First-principles data

formula; space group; system; theory; remark; result
ZnInGaO4; R3m; Er dopant on a Zn site, ordered model, charge +1; HSE06; its small supercell probably lowers the symmetry; "distance from Er to O (the 3 nearest O) 2.11 Å; stretching force constant between Er and O (the 3 nearest O) 10.8 eV/Å²; distance from Er to O (the 4th nearest O) 2.11 Å; stretching force constant between Er and O (the 4th nearest O) 9.7 eV/Å²; distance from Er to O (the 5th nearest O) 2.38 Å; stretching force constant between Er and O (the 5th nearest O) 1.3 eV/Å²"
MgO; -; Er dopant on a Mg site, charge +1; PBEsol; -; "distance from Er to O (the 6 nearest O) 2.17 Å; stretching force constant between Er and O (the 6 nearest O) 6.2 eV/Å²"